First-principles data

Compound, Symmetry, Theory, Result
1T-Nb2CS2, P-3m1, r²SCAN+rVV10, "hyperbolic window width ΔE 0.83 eV; chroma √(a*² + b*²) 7; CIELAB lightness 65; colour coordinate a* -3; yellowness (b*) -6; minimum principal-axis plasma energy ħω_p,min 1.13 eV"
tetragonal CoYC, P42/mmc, r²SCAN+rVV10, "hyperbolic window width ΔE 0.00 eV; chroma √(a*² + b*²) 3; CIELAB lightness 75; colour coordinate a* 2; yellowness (b*) 3; minimum principal-axis plasma energy ħω_p,min 2.04 eV"
monoclinic NbP2 (niobium diphosphide), C2/m, r²SCAN, hyperbolic window width ΔE 0.00 eV; chroma √(a*² + b*²) 1; CIELAB lightness 74; colour coordinate a* 0.00; yellowness (b*) 1; solar absorptance of a flat surface 53 %
hexagonal PbZnBa, P63/mmc, r²SCAN, hyperbolic window width ΔE 0.00 eV; chroma √(a*² + b*²) 11; CIELAB lightness 71; colour coordinate a* 11; yellowness (b*) -3; solar absorptance of a flat surface 50 %
CaCuSb, P63/mmc, r²SCAN+rVV10, hyperbolic window width ΔE 0.00 eV; chroma √(a*² + b*²) 3; CIELAB lightness 79; colour coordinate a* -2; yellowness (b*) 1; solar absorptance of a flat surface 54 %
tetragonal Pd2YGe2, I4/mmm, r²SCAN, "hyperbolic window width ΔE 0.00 eV; chroma √(a*² + b*²) 10; CIELAB lightness 73; colour coordinate a* 6; yellowness (b*) 7; minimum principal-axis plasma energy ħω_p,min 4.63 eV"
tetragonal CaSbTe2, P4/mmm, r²SCAN+rVV10, "hyperbolic window width ΔE 0.00 eV; chroma √(a*² + b*²) 13; CIELAB lightness 81; colour coordinate a* -1; yellowness (b*) 12; minimum principal-axis plasma energy ħω_p,min 6.78 eV"
Sn2SbTe2, I4/m, r²SCAN, "hyperbolic window width ΔE 0.00 eV; chroma √(a*² + b*²) 2; CIELAB lightness 89; colour coordinate a* 0.00; yellowness (b*) -2; minimum principal-axis plasma energy ħω_p,min 1.12 eV"